When NaCl (Fm-3m) (in tension along [100], other stresses relaxed) is calculated with r²SCAN, the frequency of the softest non-translational phonon mode in a small supercell under 9.4% tensile strain (negative values denote imaginary modes) is 1.17 THz and the frequency of the softest non-translational phonon mode in a small supercell under 10% tensile strain (negative values denote imaginary modes) is 0.42 THz.